First-principles data

## manganese aluminate spinel in #227
hybrid DFT (HSE06) results
computed bandgap energy: 4.59 eV